Simulation summary

Task: estimate the HSE06 result for S(N)-Zr(Al) in wurtzite AlN (charge 0, spin 1, about C3v symmetry, nucleus: N with 4 Al at 1.92 to 1.96 Å and 1 Zr at 2.46 Å, 2.46 Å from the atom with the most spin).
Answer: ¹⁴N Fermi contact hyperfine constant -1.30 MHz, dipolar hyperfine coupling T of ¹⁴N (A∥ = A_iso + 2T) -0.69 MHz, ¹⁴N nuclear quadrupole coupling constant 0.41 MHz, η_EFG 0.00, atomic spin population (Voronoi partitioning) 0.068 electrons and PAW-sphere s spin population of the atom -0.001 electrons